Fr₂AsOF₅ (I4mm, no. 107), external pressure of 3 GPa | HSE06 | conduction-band effective mass: 0.58 m0